With PET-OMAD-S (machine-learned potential), we obtain for a neutral Cl vacancy (site 2 of 2) in TcCl3 [C2/m] (32-atom cell, Cl-rich) (remark: doubtful: it includes the strain energy of another functional's geometry) an E_form of 2.75 eV.

With MS-B86bl, we obtain for a neutral V vacancy (site 1 of 2) in Ta4V2C3 [P3m1] (36-atom cell, from the pure elements) (remark: doubtful: it includes the strain energy of another functional's geometry) an E_form of 4.84 eV.

Calculations on Bi(Cr)× in BiCrF6 [R-3] (relative to the pure elements, supercell of 32 atoms) with r2SCAN-L (remark: doubtful: it includes the strain energy of another functional's geometry) yield an E_form of 1.91 eV.

With SG4, we obtain for a neutral Li interstitial in Sn2Ge3 [C2/m] (30-atom cell, Ge-rich) (remark: doubtful: it includes the strain energy of another functional's geometry) an E_form of -0.16 eV.

With GAM, we obtain for a neutral Sn vacancy in ScCuSnS3 [Cmc21] (36-atom cell, from the pure elements) (remark: doubtful: it includes the strain energy of another functional's geometry) an E_form of 0.79 eV.

Calculations on Va(Sr)× (site 2 of 2) in SrCu [Pnma] (supercell of 32 atoms, under strontium-rich conditions) with r2SCAN+SOC (remark: doubtful: it includes the strain energy of another functional's geometry) yield an E_form of 1.84 eV.

With r2SCAN meta-GGA, we obtain for a neutral Ti vacancy (site 2 of 2) in HfTi2SiO8 [P2] (24-atom cell, from the pure elements) an E_form of 15.51 eV.

Calculations on W(Ta)× in TaWO4 [Cm] (relative to the pure elements, supercell of 36 atoms) with rVV10 yield an E_form of 1.04 eV.

Calculations on Va(Nb)× (site 1 of 4) in TiNb15 [Pm-3m] (supercell of 32 atoms, under titanium-rich conditions) with r2SCAN meta-GGA yield an E_form of 2.55 eV.

With DFT-LDA, we obtain for Va(P)× in Rb2NaP [P6_3/mmc] (relative to the pure elements, supercell of 32 atoms) (remark: doubtful: it includes the strain energy of another functional's geometry) an E_form of 2.81 eV.

With r2SCAN+SOC, we obtain for a neutral N vacancy in Ti3HfCN3 [Pm-3m] (32-atom cell, from the pure elements) an E_form of 3.31 eV.

With r2SCAN+SOC, we obtain for Va(Te)× (next to 1 Hf and 2 Ti) in a sheet of Hf2TiSe2Te4 (relative to the pure elements, supercell of 27 atoms) (remark: doubtful: it includes the strain energy of another functional's geometry) an E_form of 2.01 eV.

Calculations on Va(Cu)× in Ni2CuIn [I-4m2] (relative to the pure elements, supercell of 32 atoms) with DFT (PBEsol) yield an E_form of 0.71 eV.

Calculations on a neutral B interstitial in Au4In10Bi [P-1] (30-atom cell, from the pure elements) with DFT-LDA (remark: doubtful: it includes the strain energy of another functional's geometry) yield an E_form of 2.40 eV.

With PET-OMat-S (machine-learned potential), we obtain for P(Sb)× (site 2 of 5) in In6PSb5 [Cm] (relative to the pure elements, supercell of 36 atoms) an E_form of 0.03 eV.

Calculations on a neutral Fe-on-Pt antisite in Fe2CoPt [I-4m2] (36-atom cell, from the pure elements) with DFT (PBEsol) yield an E_form of 0.86 eV.

With r2SCAN+SOC, we obtain for a neutral Zr vacancy (14-fold site) in Zr3IrN [Cmcm] (30-atom cell, from the pure elements) an E_form of 4.20 eV.

Calculations on Va(C)× (next to 3 Hf and 3 Ti) in HfTi4Al2C3 [R-3m] (relative to the pure elements, supercell of 40 atoms) with SevenNet-0 (machine-learned potential) yield an E_form of 2.39 eV.

With HSE06 hybrid DFT, we obtain for Cd(Zn)× in Cd3ZnTe4 [Pm] (relative to the pure elements, supercell of 32 atoms) (remark: doubtful: it includes the strain energy of another functional's geometry) an E_form of -0.02 eV.

With r2SCAN meta-GGA, we obtain for Va(O)× (site 3 of 3) in Sr3La4O9 [R3] (relative to the pure elements, supercell of 32 atoms) an E_form of 6.48 eV.

With r2SCAN meta-GGA, we obtain for Ti(Co)× (8-fold site) in Ti2Co4Al3 [P-3m1] (relative to the pure elements, supercell of 36 atoms) an E_form of 1.75 eV.

With PET-OMAD-S (machine-learned potential), we obtain for Va(S)× in Sc4SeS2 [R-3m] (relative to the pure elements, supercell of 28 atoms) an E_form of 4.64 eV.

Calculations on Va(W)× in TaW2Mo3 [P4/mmm] (relative to the pure elements, supercell of 24 atoms) with PET-OMat-S (machine-learned potential) yield an E_form of 3.81 eV.

With optPBE-vdW, we obtain for Va(Bi)× (5-fold site) in Hf2GaBi3 [P-4m2] (relative to the pure elements, supercell of 24 atoms) (remark: doubtful: it includes the strain energy of another functional's geometry) an E_form of 2.39 eV.